Calculations on an O atom (neighbours Ga at 1.82 Å (which has 4 O), Zn at 1.97 Å (3 O), Zn at 2.02 Å (5 O); 2.73 Å from the defect) at an O vacancy holding one H (charge +1; as H on metal; the missing O was bonded to 1 In, 1 Ga and 1 Zn; nearest metals In at 1.7 Å, Ga at 2.1 Å, Zn at 2.2 Å, Zn at 2.8 Å and Ga at 3.0 Å) in amorphous InGaZnO4 (cooled at 3 K/ps) with HSE06 on r2SCAN geometries (remark: such values missed their lab check; a learned potential made the glass) yield a quadrupole coupling C_Q of ¹⁷O of 3.66 MHz and a field-gradient asymmetry η of 0.19.
With LAK on r2SCAN geometries, we obtain for an O atom (bonded to 1 In and 2 Ga; 3.63 Å from the defect) at interstitial H (charge +1; as a hydroxyl; nearest metals Ga at 2.4 Å, In at 2.5 Å, Ga at 2.6 Å, In at 2.7 Å and Ga at 2.8 Å) in amorphous In-Ga oxide (In:Ga = 1:2) (remark: such values missed their lab check; a learned potential made the glass) a quadrupole coupling C_Q of ¹⁷O of 5.01 MHz.
Calculations on an O atom (bonded to 3 Ga at 1.84 to 1.95 Å) in amorphous gallium-zinc oxide (5:1 Ga:Zn) (pristine, quenched model 1) with r2SCAN with semicore states (remark: such values missed their lab check; a learned potential made the glass) yield a quadrupole coupling C_Q of ¹⁷O of 5.26 MHz.
Calculations on an O atom (bonded to 1 In and 3 Zn at 1.96 to 2.07 Å) in amorphous mixed oxide of indium, gallium and zinc in the atomic proportions 3:1:2 (pristine, quenched model 5) with HSE06 on r2SCAN geometries (remark: such values missed their lab check; a learned potential made the glass) yield a quadrupole coupling C_Q of ¹⁷O of -3.35 MHz.
Calculations on an O atom (bonded to 1 Ga and 2 Zn; 2.97 Å from the defect) at an O vacancy holding one H (charge +1; as H on metal; the missing O was bonded to 4 Zn; nearest metals Zn at 1.8 Å, Zn at 1.9 Å, Zn at 1.9 Å, Zn at 2.7 Å and Ga at 3.8 Å) in amorphous gallium-zinc oxide (1:5 Ga:Zn) with HSE06 on r2SCAN geometries (remark: such values missed their lab check; a learned potential made the glass) yield a quadrupole coupling C_Q of ¹⁷O of -3.83 MHz.
Calculations on an O atom (bonded to 2 In and 1 Zn; to 2 In and 2 Zn without the defect; 2.91 Å from the defect) at an O vacancy (charge 0; the missing O was bonded to 2 In and 1 Ga; nearest metals Ga at 1.5 Å, In at 1.8 Å, Zn at 3.2 Å, In at 3.3 Å and Zn at 3.4 Å) in amorphous mixed oxide of indium, gallium and zinc in the atomic proportions 5:1:6 with HSE06 on r2SCAN geometries (remark: such values missed their lab check; a learned potential made the glass; includes a lasting rearrangement of the glass) yield a quadrupole coupling C_Q of ¹⁷O of 4.16 MHz.
With r²SCAN, we obtain for an O atom (bonded to 2 In, 1 Ga and 1 Zn; 3.46 Å from the defect) at an O vacancy (charge +2; the missing O was bonded to 3 In; nearest metals In at 2.3 Å, In at 2.4 Å, In at 2.7 Å, Ga at 3.0 Å and Zn at 3.1 Å) in amorphous mixed oxide of indium, gallium and zinc in the atomic proportions 4:2:3 (remark: such values missed their lab check; a learned potential made the glass; includes a lasting rearrangement of the glass) a quadrupole coupling C_Q of ¹⁷O of -2.99 MHz and a field-gradient asymmetry η of 0.19.
Calculations on an O atom (bonded to 2 In and 1 Zn at 1.87 to 2.32 Å) in amorphous mixed oxide of indium, gallium and zinc in the atomic proportions 10:1:1 (pristine, quenched model 1) with LAK on r2SCAN geometries (remark: such values missed their lab check; a learned potential made the glass) yield a quadrupole coupling C_Q of ¹⁷O of 4.94 MHz.
Calculations on an O atom (bonded to 1 In and 3 Zn at 1.91 to 2.12 Å) in amorphous indium-zinc oxide (1:2 In:Zn) (pristine, quenched model 2) with r2SCAN with semicore states (remark: such values missed their lab check; a learned potential made the glass) yield a quadrupole coupling C_Q of ¹⁷O of 2.24 MHz.
Calculations on an O atom (bonded to 1 In, 2 Ga and 1 Zn at 1.95 to 2.16 Å) in amorphous In-Ga-Zn oxide (In:Ga:Zn = 1:2:1) (defect-free, quenched sample 3) with r²SCAN (remark: such values missed their lab check; a learned potential made the glass) yield a quadrupole coupling C_Q of ¹⁷O of 2.40 MHz and a field-gradient asymmetry η of 0.39.
Calculations on an O atom (bonded to 1 In and 3 Zn; 3.81 Å from the defect) at an O vacancy holding one H (charge +1; as H on metal; the missing O was bonded to 1 In, 1 Ga and 1 Zn; nearest metals In at 1.8 Å, Zn at 2.5 Å, Ga at 2.6 Å, In at 3.2 Å and Zn at 3.4 Å) in amorphous mixed oxide of indium, gallium and zinc in the atomic proportions 1:1:4 with HSE06 on r2SCAN geometries (remark: such values missed their lab check; a learned potential made the glass; the sign means little, as η is near 1) yield a quadrupole coupling C_Q of ¹⁷O of -2.61 MHz.
With HSE06 on r2SCAN geometries, we obtain for an O atom (bonded to 2 In and 2 Zn; 2.81 Å from the defect) at interstitial H (charge -1; as a hydroxyl; nearest metals In at 2.5 Å, Zn at 2.7 Å, In at 2.8 Å, In at 2.8 Å and In at 3.1 Å) in amorphous In-Ga-Zn oxide (In:Ga:Zn = 2:1:3) (remark: such values missed their lab check; a learned potential made the glass; it may ionize in a larger cell; metals trap two of the electrons, and in HSE06 such forms are almost never as stable as charge +1; includes a lasting rearrangement of the glass) a quadrupole coupling C_Q of ¹⁷O of 1.15 MHz.